Computed values

Q: What does scalar-relativistic r2SCAN give for the isolated neutral Co–Zn diatomic system (lowest electronic state found, positive if the Zn end is positive)?
A: The μ at 2 Å separation is 0.03 D and the μ at 2.2 Å separation is 0.14 D.